PET-OMAD-S (machine-learned potential) predicts that rhombohedral Pb4SnSTe4 (R-3m) (under biaxial strain of -1% in the (10-10) plane) has an energy relative to the unstrained structure of 1.000 meV per atom and an average in-plane stress (tensile positive) of -0.521 GPa.
optB86b-vdW predicts that trigonal GeBi4Te7 (P-3m1) (ε_[11-20] = -1.6%, uniaxial) has an energy relative to the unstrained structure of 1.371 meV per atom and a uniaxial stress (+ tensile, − compressive) of -0.825 GPa.
DFT (LDA) gives rhombohedral TlPF6 (thallous hexafluorophosphate) (R-3m) (under biaxial strain of -0.8% in the (0001) plane) an energy relative to the unstrained structure of 0.514 meV per atom and an average in-plane stress (tensile positive) of -0.615 GPa.
DFT-r2SCAN gives double perovskite strontium aluminum tantalate (Fm-3m) (+2.4% strain along the [001] axis, no transverse cell relaxation) an energy relative to the unstrained structure of 6.257 meV per atom and a uniaxial stress (+ tensile, − compressive) of 6.740 GPa.